DFT results

Compound & Symmetry & Case & measured & Theory & Remark & Result \\
\hline
As$_{2}$BaBeSr & Cm & - & - & WC & - & DOS near E$_{F}$ (about ±0.4 eV) 0.131 states/eV per atom \\
HgSb$_{2}$ & P-3m1 & - & - & r2SCAN+rVV10 & - & DOS near E$_{F}$ (about ±0.4 eV) 0.308 states/eV per atom \\
B2 NiMn & Pm-3m & - & - & LDA & - & DOS near E$_{F}$ (about ±0.4 eV) 0.902 states/eV per atom; spin polarisation of the electronic states near the Fermi level -36.21 %; largest single-site spin moment (m$_{max}$) 3.384 μ_B \\
C$_{2}$GeSi$_{9}$ & Pmm2 & uniaxial strain ε = +1.6% along [100] & - & revTPSS & - & DOS near E$_{F}$ (about ±0.4 eV) 0.059 states/eV per atom \\
PtPd2Zn & Pmmm & - & - & r2SCAN+SOC & - & DOS near E$_{F}$ (about ±0.4 eV) 0.788 states/eV per atom \\
La6Ge2Se3S & C2 & - & - & LDA & - & DOS near E$_{F}$ (about ±0.4 eV) 0.399 states/eV per atom \\
B2 AlSc & - & - & - & LDA & - & DOS near E$_{F}$ (about ±0.4 eV) 0.486 states/eV per atom \\
ZrNbN2 & P-6 & on the lattice of ZrWN2 & - & HISS & - & DOS near E$_{F}$ (about ±0.4 eV) 0.302 states/eV per atom \\
Sn$_{3}$Te$_{8}$Zr & R-3m & - & - & MS-B86bl & - & DOS near E$_{F}$ (about ±0.4 eV) 0.589 states/eV per atom \\
Al5B2P2N5 & R3m & - & - & mBEEF & - & DOS near E$_{F}$ (about ±0.4 eV) 0.092 states/eV per atom \\
CdScSn & Cmcm & - & - & vdW-DF-C09 & - & DOS near E$_{F}$ (about ±0.4 eV) 0.486 states/eV per atom \\
IrRhPt10 & C2/m & +1.5% biaxial strain in the (001) plane & - & r2SCAN & - & DOS near E$_{F}$ (about ±0.4 eV) 1.469 states/eV per atom; E(ε) − E(0) 5.266 meV per atom; mean in-plane normal stress in the tension-positive convention 3.765 GPa \\
KTe$_{2}$Zr & R3m & - & - & HSE06 & - & DOS near E$_{F}$ (about ±0.4 eV) 0.439 states/eV per atom \\
CoFe & Amm2 & - & CoFe (ordered CsCl type, Pm-3m): ordered moment = 3.05 μB (for Fe, approximate) & HISS & doubtful: it relaxed to a cell whose proportions differ from the given one's by over 8% & DOS near E$_{F}$ (about ±0.4 eV) 0.201 states/eV per atom; spin polarisation of the electronic states near the Fermi level 3.46 %; largest single-site spin moment (m$_{max}$) 3.274 μ_B; ΔE$_{mix}$ vs. P63/mmc Co and P63/mmc Fe -1386 meV per atom \\
La2RuAlO6 & R-3 & - & - & LDA & - & DOS near E$_{F}$ (about ±0.4 eV) 0.449 states/eV per atom; spin polarisation of the electronic states near the Fermi level -42.40 %; largest single-site spin moment (m$_{max}$) 0.697 μ_B \\
CaMgAu2Sn & F222 & - & - & PBEsol+D3(BJ) & - & DOS near E$_{F}$ (about ±0.4 eV) 0.502 states/eV per atom \\
Fe$_{3}$N$_{2}$ & I4/mmm & uniaxial strain ε = +1.5% along [100] & - & PBEsol & not the ground state & DOS near E$_{F}$ (about ±0.4 eV) 1.113 states/eV per atom; highest Γ-point phonon frequency of the simulation cell 667.8 cm^-1; largest single-site spin moment (m$_{max}$) 2.106 μ_B; E(ε) − E(0) 1.225 meV per atom; uniaxial stress σ (positive in tension) 3.105 GPa \\
Ti5S2Se6Te2 & P3m1 & -1% biaxial strain in the (0001) plane & - & rVV10 & - & DOS near E$_{F}$ (about ±0.4 eV) 0.470 states/eV per atom; E(ε) − E(0) 1.769 meV per atom; mean in-plane normal stress in the tension-positive convention -1.241 GPa \\
Cd$_{3}$Se$_{2}$Sn$_{3}$Te$_{4}$ & C2/m & - & - & r2SCAN+SOC & - & DOS near E$_{F}$ (about ±0.4 eV) 0.162 states/eV per atom \\
HfO$_{8}$Ru$_{2}$Ti & Cmm2 & constrained to the HfZr$_{2}$TiO$_{8}$ lattice & - & r2SCAN & - & DOS near E$_{F}$ (about ±0.4 eV) 0.516 states/eV per atom \\
Al$_{2}$GaHf & Fmmm & - & - & MS2 & - & DOS near E$_{F}$ (about ±0.4 eV) 0.304 states/eV per atom \\
Ba$_{2}$Co$_{3}$MnSb$_{4}$ & C222 & - & - & r2SCAN & doubtful: it relaxed to a cell whose proportions differ from the given one's by over 8% & DOS near E$_{F}$ (about ±0.4 eV) 0.607 states/eV per atom; spin polarisation of the electronic states near the Fermi level -19.12 %; largest single-site spin moment (m$_{max}$) 3.974 μ_B; ΔH$_{mix}$ relative to BaCo$_{2}$Sb$_{2}$ (I4/mmm) and BaMn$_{2}$Sb$_{2}$ (I4/mmm) 28.29 meV per atom \\
Ca2Rh3Pt2B4 & Fmmm & on the lattice of Ca2Rh3Co2B4 & - & r2SCAN+rVV10 & - & DOS near E$_{F}$ (about ±0.4 eV) 0.234 states/eV per atom \\
WSn3S6Te2 & P3m1 & - & - & optB86b-vdW & - & DOS near E$_{F}$ (about ±0.4 eV) 0.225 states/eV per atom \\
AgAu$_{2}$Cu$_{2}$ & C2/m & - & - & HSE06 & - & DOS near E$_{F}$ (about ±0.4 eV) 0.220 states/eV per atom; highest Γ-point phonon frequency of the simulation cell 165.7 cm^-1; ΔH$_{mix}$ relative to Au$_{3}$Cu$_{2}$ (C2/m) and Ag$_{3}$Cu$_{2}$ (C2/m) -23.88 meV per atom \\
Nb$_{3}$Ta$_{2}$V & R-3m & - & - & HSE06 & - & DOS near E$_{F}$ (about ±0.4 eV) 0.783 states/eV per atom; G$_{Hill}$ 58.08 GPa; E$_{Hill}$ 159.0 GPa; highest Γ-point phonon frequency of the simulation cell 352.9 cm^-1; ΔH$_{mix}$ relative to TaV$_{2}$ (Fd-3m) and TaNb$_{2}$ (Fd-3m) 19.73 meV per atom; VRH Poisson's ratio 0.368 \\
Al$_{6}$Co$_{4}$NbTa & I4/mmm & (100) biaxial strain, ε = +1% & - & r2SCAN+SOC & - & DOS near E$_{F}$ (about ±0.4 eV) 0.491 states/eV per atom; E(ε) − E(0) 2.514 meV per atom; mean in-plane normal stress in the tension-positive convention 3.088 GPa \\
As$_{2}$PSc$_{6}$Se$_{3}$ & C2/m & - & - & AM05 & - & DOS near E$_{F}$ (about ±0.4 eV) 0.396 states/eV per atom \\
HfV2Rh9 & P-3m1 & -0.8% biaxial strain in the (0001) plane & - & r2SCAN & - & DOS near E$_{F}$ (about ±0.4 eV) 0.657 states/eV per atom; E(ε) − E(0) 3.333 meV per atom; mean in-plane normal stress in the tension-positive convention -4.884 GPa \\
CrMo$_{2}$Pt$_{3}$Rh$_{6}$ & C2/m & - & - & r2SCAN & - & DOS near E$_{F}$ (about ±0.4 eV) 0.909 states/eV per atom; spin polarisation of the electronic states near the Fermi level 23.79 %; highest Γ-point phonon frequency of the simulation cell 234.5 cm^-1; largest single-site spin moment (m$_{max}$) 3.276 μ_B \\
Al$_{2}$C$_{4}$Ti$_{3}$W$_{3}$ & P3m1 & - & - & GAM & - & DOS near E$_{F}$ (about ±0.4 eV) 0.376 states/eV per atom \\
Fe$_{2}$GaIn$_{3}$Mn$_{2}$ & Fmmm & - & - & MS-PBEl & not the ground state & DOS near E$_{F}$ (about ±0.4 eV) 0.422 states/eV per atom; spin polarisation of the electronic states near the Fermi level -4.17 %; largest single-site spin moment (m$_{max}$) 3.452 μ_B \\